First-principles data

formula	symmetry	case	theory	result
monoclinic Al₂GaCuRh₂Hf₃	Cm	neutral vacancy on the rhodium sublattice, 27-atom cell	r2SCAN+SOC	N(E) within ~0.4 eV of EF 0.332 states/eV per atom
Pd2AgZn	P4/mmm	-	r2SCAN meta-GGA	N(E) within ~0.4 eV of EF 0.237 states/eV per atom
orthorhombic Ti₄Si₂CdSb₅	Amm2	middle pair	TM	N(E) within ~0.4 eV of EF 0.578 states/eV per atom
monoclinic Ag₄Ti	C2/m	-	HSE06 hybrid DFT	N(E) within ~0.4 eV of EF 0.513 states/eV per atom
rhombohedral Pt₆ScMg₈	R3̄	neutral vacancy on the magnesium sublattice (11-fold site), 30-atom cell	HSE06 hybrid DFT	N(E) within ~0.4 eV of EF 0.320 states/eV per atom
tetragonal MnCoCaGe₂	I4̄m2	-	optPBE-vdW	N(E) within ~0.4 eV of EF 0.637 states/eV per atom; spin polarization P close to the Fermi level -10.90 %; max. atomic spin moment ms 2.708 Bohr magnetons
orthorhombic Ag₈Ba₃	Immm	palladium replacing silver (site 3 of 4), 6.25% Pd	GGA-PBEsol	N(E) within ~0.4 eV of EF 0.371 states/eV per atom
orthorhombic Sn₂AuCu₅	Amm2	arsenic replacing tin (site 2 of 2), 25% As	MS2	N(E) within ~0.4 eV of EF 0.285 states/eV per atom